DFT results

- regular Ge-Ge bond near the GeO₂/Ge(001) interface (model 2), 0.0 Å into the Ge from interface 1, total charge 0, reaction: Ge-Ge + HF → Ge-F + H-Ge: RPBE (remark: one path at one site in one model; may include a change elsewhere in the stack; not checked against measurements) IS energy referenced to the separated reactants, neutral site and gas-phase HF 0.33 eV, ΔE_TS vs. neutral site + HF(g) 2.09 eV